Calculated properties

Cu4Ni3Ca2 (Fmmm)
functional: r²SCAN
remark: elastically unstable
elastic tensor component C11: 174 GPa
elastic tensor component C12: 74.1 GPa
elastic tensor component C13: 56.0 GPa
elastic tensor component C22: 131 GPa
elastic tensor component C23: 48.4 GPa
elastic tensor component C33: 190 GPa

In11Mg18 (Cm)
functional: r²SCAN
formation energy per atom: -0.08 eV/atom

NbOTe4Cl4 (P-1)
functional: r²SCAN + spin-orbit coupling
valence-band spin splitting Δ_v: 0.00 meV
valence-band linear Rashba/Dresselhaus spin-splitting coefficient: 0.00 eV Å
conduction band spin-splitting energy: 0.00 meV
spin-splitting coefficient α for conduction electrons: 0.00 eV Å

MnIBr (P21/c)
functional: r²SCAN+U+rVV10
magnetic moment per atom: 0.00 μ_B/atom